Computed values

PBE gives hexagonal NiBaP(11-20) surface (P63/mmc) (spin polarisation off) an E_vac − E_F of 2.79 eV. r²SCAN+rVV10 gives the (001) surface of Na2Y8Au9 (I4/mmm) an E_vac − E_F of 2.66 eV. PBE predicts that hexagonal Pb3La5Se(10-10) surface (P63/mcm) has an E_vac − E_F of 3.80 eV. r²SCAN gives the (11-20) surface of NdPt2H2 (P6/mmm) an E_vac − E_F of 4.00 eV.